Q: What does r²SCAN give for a neutral missing silicon atom (next to 2 Ge, 3 Mo, 3 Si and 2 Ta) in Ge2MoSi4Ta2 (C2, #5) (27-site supercell)?
A: The near-Fermi-level density of states (DOS, window half-width ≈ 0.4 eV) is 0.315 states/eV per atom.

Q: What does vdW-DF2 give for the (001) face of barium zinc oxide Ba4ZnO (Cmcm, #63) (10.7 Å thick film)?
A: The near-Fermi-level density of states (DOS, window half-width ≈ 0.2 eV) is 0.807 states/eV per atom.

Task: estimate the PET-OMat-S (machine-learned potential) result for ordered Ta2.5Nb0.5Te4 (Pm, #6).
Answer: heat of formation -0.33 eV/atom

Task: estimate the AM05 result for selenium-site bismuth (site 4 of 6) in OSe3Te (P1, #1) (1/18 substitution) (remark: doubtful: it includes the strain energy of another functional's geometry).
Answer: substitution energy E_sub 0.74 eV